When AlN(10-10) with OH singly capping each uppermost Al and H singly capping each uppermost N, 2.2 OH per nm² of which are substituted by Br (surface unit cell of 0.93 nm²) is calculated with r2SCAN+rVV10 (remark: from a provisional projection; the starting surface has a lower form), the average Br–Al ICOHP of added Br bonded to 1 Al is -6.42 eV and the mean ICOBI per Br–Al bond, added Br with 1 Al neighbors is 0.83.